c-silicon, B-Zn pair (B<sub>Si</sub>–Zn<sub>Si</sub>), charge 0, spin 1/2, about Cs symmetry, nucleus: Si with 4 Si at 2.35 to 2.36 Å, 3.79 Å from the atom with the most spin, mean of 2 alike by PBEsol on HSE06 geometries (remark: the ground state is unsure; probably depends on the cell's size) -> net spin on the atom (in its Voronoi cell) 0.014 electrons
polar orthorhombic hafnium oxide (space group Pca2<sub>1</sub>, orthorhombic), C-on-O substitution (C<sub>O</sub>), charge +1, spin 1/2, on the O site with 4 Hf at a mean 2.18 Å, about C1 symmetry, nucleus: Hf with 6 O at 2.02 to 2.35 Å and 1 C at 2.51 Å, 2.51 Å from the atom with the most spin by PBEsol on HSE06 geometries (remark: the electron may be partly the host's own) -> net spin on the atom (in its Voronoi cell) 0.039 electrons